First-principles data

Pb2SSe [R3m], (11-20) surface, 6.3 Å film / PET-MAD-S 1.6 (machine-learned potential) / specific surface energy 0.52 J m⁻²
GeSiO4 (110) [C2221], 15.2 Å thin film / SevenNet-l3i5 (machine-learned potential) / specific surface energy 0.89 J m⁻²
β-iron monoboride (001), 6.0 Å thin film / LDA (remark: doubtful: it includes the strain energy of another functional's geometry) / specific surface energy 3.44 J m⁻²
HfTiSi2 (010) [Pmc21], 10.2 Å thin film / PBEsol / specific surface energy 2.60 J m⁻²